{"formula": "amorphous indium gallium zinc oxide with an atomic ratio of In:Ga:Zn = 1:2:1", "case": "H atom (neighbours Ga at 1.55 Å (which has 3 O); nearest O at 2.70 and 2.71 Å) at an O vacancy holding one H (charge -1; as H on metal; the missing O was bonded to 3 In and 1 Ga; nearest metals Ga at 2.3 Å, In at 2.3 Å, In at 2.4 Å, In at 2.5 Å and Zn at 3.1 Å)", "xc": "DFT-r2SCAN", "remark": "such values missed their lab check, which had only other elements; a learned potential made the glass; it may ionize in a larger cell; metals trap two of the electrons, and in HSE06 such forms are almost never as stable as charge +1; includes a lasting rearrangement of the glass", "²H quadrupole coupling constant C_Q [MHz]": 0.082, "electric field gradient asymmetry parameter": 0.06}
{"formula": "elementary step PFO* + * → PF* + O* on Mo(110)", "xc": "RPBE//rev-vdW-DF2", "activation energy from the adsorbed reactant [eV]": 0.48}
{"formula": "InGaZnO4 in the amorphous state", "case": "Zn atom (bonded to 4 O; 3.24 Å from the defect) at an O vacancy holding one H (charge -1; as H on metal; the missing O was bonded to 3 In and 1 Ga; nearest metals Ga at 1.5 Å, Zn at 1.9 Å, Ga at 2.2 Å, Zn at 3.2 Å and Ga at 3.3 Å)", "xc": "HSE06 on r2SCAN geometries", "remark": "such values missed their lab check; a learned potential made the glass; metals trap two of the electrons, and in HSE06 such forms are almost never as stable as charge +1", "⁶⁷Zn NMR quadrupolar coupling parameter C_Q [MHz]": 31.1}
{"formula": "hexafluorobutadiene adsorbed on α-cristobalite SiO2(101) with 4.9 Si-CH3 per nm²", "case": "coverage 0.61 per nm², reacted: C5H3F6 (with CH3 from the surface, on Si)", "xc": "rev-vdW-DF2//r2SCAN+rVV10", "remark": "not checked against measurements; other products may be lower", "reactive adsorption energy from the gas (negative if exothermic) [eV]": -0.77}
{"formula": "pristine Ru(0001) slab", "case": "band of the Mo-Cl stretch of Cl bonded to Mo (one mode per cell) at the reacting site after the step MoO2Cl2 → MoOCl2* + O*, cell area 1.0 nm²", "xc": "r2SCAN+rVV10", "remark": "not checked against measurements; the product may have lower forms", "surface-normal component of the infrared intensity per cell [km/mol]": 38}
{"formula": "otherwise H-terminated Si(111)", "case": "band of the antisymmetric Ge-H stretch of GeH3 bonded to Si (2 modes per cell) at the reacting site after the step GeH4(g) → GeH3* + H* (at two neighbouring top atoms (bare Si and bare Si)), cell area 1.2 nm²", "xc": "r2SCAN+rVV10", "remark": "not checked against measurements; this method's intensities are noisy on Si and Ge, and weak ones by twofold or more; the product may have lower forms", "surface-normal component of the infrared intensity per cell [km/mol]": 1.2}
{"formula": "Ta(OMe)5 adsorbed on bare Cu(111)", "case": "molecular adsorbate, areal density 0.67 nm⁻²", "xc": "r2SCAN+rVV10", "adsorbate charge state from Bader charge analysis (net charge, electron gain negative) [e]": -0.15, "ΔWF on adsorption [eV]": -1.31}
{"formula": "hydroxyl-terminated α-Al2O3(0001), 15.3 bridging OH per nm²", "case": "reaction O-AlMe(OiPr)* + H2O → O-Al(OH)(OiPr)* + CH4 (co-reactant's ligand exchange; following O-H* + AlMe2(OiPr) → O-AlMe(OiPr)* + CH4; the grafted Al is bonded to one O and one OH of the surface), 1.37 nm² surface cell", "xc": "transition-state theory on HSE06-D3(BJ)//r2SCAN+rVV10", "remark": "r2SCAN+rVV10 missed its lab check on barriers", "base-10 logarithm of the per-site rate (s⁻¹, per free site) of barrier crossing from the gas at 1 Torr and 100 °C": 1.3, "base-10 logarithm of the per-site rate (s⁻¹, per free site) of barrier crossing from the gas at 1 Torr and 200 °C": 1.4, "base-10 logarithm of the per-site rate (s⁻¹, per free site) of barrier crossing from the gas at 1 Torr and 300 °C": 1.4, "base-10 logarithm of the per-site rate (s⁻¹, per free site) of barrier crossing from the gas at 1 Torr and 400 °C": 1.5, "log10 of the rate constant in s⁻¹ from the adsorbed state at 100 °C": 2.6, "log10 of the rate constant in s⁻¹ from the adsorbed state at 200 °C": 4.7}